Simulation summary

Formula; Space group; System; Theory; Remark; Result
HBr + Cd(OH)(TeH)(H2O)2 → CdBr(OH)(H2O)2 + TeH2 (in water); -; undissociated molecules at 1 mol/L in pure water, no explicit solvent; r2SCAN-D4/SMD//B3LYP-D4; checked against only a few measurements; Gibbs energy of reaction at 25 °C -31.4 kJ/mol
hydroxylated m-HfO2(001) at a bridging OH coverage of 7.6 nm⁻²; -; O atom (bonded to C) of intact adsorbed CO, coverage 0.95 per nm²; HSE06 ΔSCF on r2SCAN+rVV10 geometries; "not checked against measurements; less sure, as electrons probably drifted into a level that the hole pulls down"; core-level O 1s binding-energy shift (relative to O bonded to C in gaseous CO) -1.84 eV
amorphous Ga-Zn oxide (Ga:Zn = 1:1); -; "O atom (bonded to 2 Ga and 2 Zn; 3.34 Å from the defect) at an O vacancy holding one H (charge +1; as H on metal; the missing O was bonded to 2 Ga and 1 Zn; nearest metals Zn at 1.9 Å, Ga at 2.0 Å, Ga at 3.1 Å, Zn at 3.3 Å and Zn at 3.5 Å)"; r2SCAN meta-GGA; "not checked against measurements; a learned potential made the glass; without the cell's charged background, about 0.2 eV higher per unit of positive charge; with the core hole its sign may differ"; "initial-state O 1s binding-energy shift (relative to its element's mean in the defect-free film) 0.86 eV; initial-state O 1s binding-energy shift (relative to the same atom without the defect) 0.25 eV"
free-standing (001) slab of monoclinic (P21/c) HfO2 with 6 cation layers; -; 2×1 cell, bare, doped with 1 Ce for Hf per 53 Å² cell, dopants in the second cation layer; r2SCAN+rVV10; not checked against measurements; "mean effective coordination number of Ce 6.3; mean bond length of Ce 2.244 Å; mean Bader charge of Ce 2.40 e; mean change in the bond vectors far from the dopants 0.02 Å"
SiH3N(CH3)2(ads) → N(CH3)2(ads) + SiH3(ads) on NiSi2(111) (Si termination, Ni precoverage 15.6 nm⁻²); -; 1.15 nm² cell; rev-vdW-DF2; this method missed its lab check on clean surfaces' barriers; "activation barrier from the adsorbed reactant 1.17 eV; energy of the transition state relative to the gas-phase reactant -1.20 eV"
the reaction N2H4* → NH2NH* + H* on Ru(0001) precovered with 5.9 Cl per nm²; -; 1.02 nm² cell; harmonic transition-state theory on RPBE//rev-vdW-DF2; -; "log10 of the forward rate constant in s⁻¹ (200 °C) 1.8; log10 of the forward rate constant in s⁻¹ (300 °C) 3.9; log10 of the forward rate constant in s⁻¹ (400 °C) 5.3; log10 of the backward rate constant in s⁻¹ (300 °C, per site at unit coverages) 4.2"
nickel monoaluminide; #221; vacancy-mediated migration of Re, on Ni's site, paired with a vacancy of Ni; RPBE on r2SCAN geometries; "not checked against measurements; activation energies built on it missed their lab check"; "migration barrier (in all three dimensions) 3.34 eV; top of the highest hop in which the guest moves (above the lowest guest-vacancy pair) 3.34 eV"
amorphous In-Ga-Zn oxide (In:Ga:Zn = 4:2:3); -; "In atom (with a share of the trapped electrons; neighbours O at 2.05, 2.16, 2.20, 2.31 and 2.42 Å; nearest metal Zn at 2.98 Å; 2.14 Å from the defect) at an O vacancy with one H 3.4 Å away (charge -1; as H on metal; the missing O was bonded to 1 In, 1 Ga and 2 Zn; the metals nearest to the vacant site are In at 1.4 Å, In at 2.1 Å, In at 2.1 Å, Zn at 3.0 Å and Ga at 3.4 Å)"; r2SCAN meta-GGA; "not checked against measurements; a learned potential made the glass; metals trap two of the electrons, and in HSE06 such forms are almost never as stable as charge +1; without the cell's charged background, about 0.2 eV higher per unit of positive charge; with the core hole its sign may differ"; "initial-state In 1s binding-energy shift (relative to its element's mean in the defect-free film) 0.03 eV; initial-state In 1s binding-energy shift (relative to the same atom without the defect) 0.09 eV"
protolytic elimination of H2 from SiH2I2 + CH3C(O)OH to form SiHI2OC(CH3)(O) in the gas phase; -; -; ωB97X-D3(BJ); -; "reaction entropy at 298 K and 1 bar -54.0 J/(mol K); zero-point contribution to the reaction enthalpy -19.7 kJ/mol"
(101) surface of α-cristobalite SiO2 with 4.9 Q³ silanols/nm²; -; "band of the O-H stretch of hydrogen-bonded OH bonded to Si (the lower in wavenumber of 2 such; one mode per cell) at the reacting site after the step O-SiMe3* + SiH2(NEt2)2 → O-SiH2(NEt2)* + SiMe3(NEt2) (earlier: SiMe3(NMe2) binds at O-H and loses NMe2 as HNMe2), 1.6 nm² cell"; DFT (PBEsol); "not checked against measurements; the product may have lower forms; rough, from few k-points"; infrared intensity (per cell, summed over both in-plane directions) 1700 km/mol
(0001) surface of β-Si3N4 bearing 6.0 NH2 and 6.0 NH per square nanometer; -; "band of the bend of CH bonded to two C and Ru (mixed with the C-C stretch of CH bonded to two C and Ru; the 2nd highest in wavenumber of 4 such; one mode per cell) at the reacting site after the step N-H* + Ru(EtCp)(dmpd) → N-Ru(EtCp)* + Hdmpd (dmpd = 2,4-dimethylpentadienyl), 1.5 nm² cell"; r2SCAN+rVV10; "such values missed their lab check in r2SCAN+rVV10; the product may have lower forms"; harmonic wavenumber 1236 cm-1
copper at the coincidence-lattice interface between Ir(111) and the N-terminated (000-1) face of wurtzite-structure AlN; -; one solute atom per 0.77 nm², matched at 4:3 surface cells, rotated by 30°, AlN strained by 1% and 1%; RPBE; "the same calculation in r2SCAN missed its lab check; an idealized interface, with no sites tried inside the AlN; the fracture surfaces are metastable; includes a transfer of charge that parted faces wouldn't have"; Rice-Wang change in the work of separation per solute atom (negative if embrittling) (solute on the AlN fracture surface) -0.17 eV